Relaxed structures from a DFT study of Ca on Y's site next to N on O's site in Y2O3 (Ia-3); on the Y site with 6 O at a mean 2.28 Å

They can include metastable forms, forms that only their symmetry keeps from distorting, and reference structures, such as a clean host or a free molecule. Many lattices were held, and may come from another functional. Learned potentials proposed many of the starting structures, and made any amorphous part.

A supercell with the defect (1 Ca, 1 N, 95 O and 63 Y atoms, charge +2, net moment 2 μB), relaxed in HSE06:
160
Lattice="0 -10.6089 -10.6089 -10.6089 10.6089 0 10.6089 0 -10.6089" pbc="T T T"
Y 5.306 -5.301 -21.198
Y -0.018 0.006 -21.186
O 6.771 -6.681 -20.17
O 9.553 -9.122 -19.827
O 1.364 -1.072 -19.692
Y 7.611 -5.305 -18.565
Y -2.287 0.011 -18.576
Y 5.304 -2.653 -18.236
Y 0.004 2.656 -18.216
O 9.221 -6.353 -17.402
O 3.924 -4.272 -17.409
O 1.382 1.045 -17.414
O 6.353 -6.8 -17.286
O 1.043 -3.82 -17.289
O -1.038 -1.488 -17.288
O 6.771 -3.926 -16.963
O 3.812 -1.387 -17.007
O -1.498 1.375 -16.938
Y 7.976 -7.607 -15.922
Y -0.015 -5.293 -15.907
Y 5.306 -5.308 -15.934
Y 2.654 -3.003 -15.917
Y -2.601 -2.339 -15.927
Y 0.016 0 -15.907
Y 2.653 2.308 -15.915
O -1.476 -3.93 -14.862
O 9.124 -3.915 -14.879
O 1.505 -1.387 -14.868
O 3.858 -6.846 -14.817
O -3.886 1.391 -14.844
O -4.206 -1.513 -14.572
O 4.258 -3.864 -14.541
O 6.337 -1.494 -14.546
O 1.052 1.487 -14.536
O -1.044 3.817 -14.536
O 6.71 -6.315 -14.414
O 1.391 -4.276 -14.429
O -1.369 -1.048 -14.415
O 3.929 1.047 -14.431
O -6.417 0.491 -13.799
Y 0.02 -2.654 -13.598
Y 5.449 -7.821 -13.523
Y -2.275 -5.333 -13.264
Y 3.002 -5.319 -13.25
Y -2.981 0 -13.261
Y 2.319 0 -13.262
Y 7.598 0 -13.262
Y -2.276 5.333 -13.26
Y -5.156 -2.791 -13.002
Y -0.005 -7.939 -12.89
Y 5.303 -2.659 -12.918
N -6.305 -0.348 -12.866
Y 0.02 2.655 -12.926
O 1.389 -6.341 -12.09
O -3.898 -4.295 -12.108
O 6.686 -4.266 -12.099
O 3.928 -1.047 -12.092
O -1.368 1.048 -12.108
O 1.392 4.277 -12.095
O 4.282 -6.785 -11.97
O -1.043 -3.817 -11.988
O 1.052 -1.487 -11.987
O -4.204 1.515 -11.952
O 6.337 1.496 -11.979
O 4.258 3.865 -11.982
O -1.041 6.796 -11.991
O 3.808 -3.93 -11.662
O -3.886 -1.395 -11.675
O 6.785 -1.383 -11.653
O 1.505 1.387 -11.655
O -1.476 3.931 -11.661
O 1.411 -9.189 -11.569
O -1.485 -6.694 -11.644
Y 2.641 -7.613 -10.601
Y 0.007 -5.302 -10.601
Y 5.302 -5.286 -10.591
Y -2.631 -3.004 -10.599
Y 2.654 -2.307 -10.609
Y 0.017 0.001 -10.617
Y 5.301 -0.005 -10.601
Y -2.601 2.341 -10.597
Y 7.946 2.303 -10.608
Y 2.654 3.004 -10.607
Y -0.015 5.294 -10.617
Y -2.655 7.613 -10.614
Y -8.061 -2.391 -10.513
Y -5.172 0.074 -10.489
O 1.486 -3.922 -9.565
O -1.498 -1.375 -9.586
O -6.755 1.374 -9.587
O -3.808 3.93 -9.562
O 3.812 1.388 -9.517
O 1.484 6.664 -9.545
O -1.501 9.224 -9.548
O -6.357 -1.479 -9.35
O 1.043 -6.792 -9.22
O -4.256 -3.809 -9.238
O 4.254 -1.491 -9.216
O -1.038 1.488 -9.237
O 1.044 3.82 -9.233
O -4.254 6.796 -9.23
O -1.388 -4.256 -9.121
O 1.381 -1.044 -9.11
O -3.899 1.064 -9.095
O 6.677 1.052 -9.094
O -6.684 4.261 -9.108
O 3.925 4.273 -9.114
O -1.379 6.345 -9.121
Y 0.005 -2.656 -8.307
Y -5.309 2.688 -8.289
Y 5.304 2.654 -8.288
Y -0.036 7.949 -8.274
Y 2.298 -5.304 -7.957
Y -7.616 0.012 -7.965
Y -2.992 5.305 -7.957
Y 2.301 5.304 -7.957
Y -2.287 -0.01 -7.948
Y 2.993 -0.012 -7.949
Y -0.036 2.66 -7.641
Y -5.309 7.922 -7.625
O -3.933 -1.051 -6.821
O 1.365 1.073 -6.832
O -1.378 4.265 -6.793
O -6.685 6.348 -6.806
O -3.9 9.547 -6.82
O 1.043 -3.817 -6.693
O -1.057 -1.487 -6.698
O -6.355 1.492 -6.698
O -4.254 3.814 -6.685
O 4.252 1.48 -6.566
O -1.502 1.386 -6.368
O 1.484 3.945 -6.369
O -3.808 6.681 -6.353
O 3.854 -1.374 -6.327
O -9.123 3.923 -6.349
Y 2.548 2.391 -5.401
Y -5.174 10.537 -5.423
Y 0.007 -5.307 -5.314
Y -2.663 -2.303 -5.307
Y -5.308 0.006 -5.313
Y -0.02 -0.006 -5.339
Y -2.655 2.997 -5.301
Y -5.307 5.287 -5.324
Y -7.968 7.613 -5.314
O 1.409 -1.42 -4.349
O -3.824 1.383 -4.261
O -6.801 3.93 -4.252
O 1.07 1.57 -3.986
O -1.042 3.815 -3.924
O -6.326 6.785 -3.945
O -1.384 -1.03 -3.817
O -3.923 4.268 -3.815
O -9.22 6.341 -3.824
Y -0.004 -2.668 -3.025
Y -5.306 2.659 -2.996
Ca 1.909 0.003 -2.658
Y -7.607 5.319 -2.665
O -1.383 1.03 -1.488
O -9.53 9.042 -1.323
O -6.75 6.85 -1.1
